Ca₂TaCo₄Si₃ (P4̄m2) / MS-B86bl / formation energy from the elements -0.35 eV/atom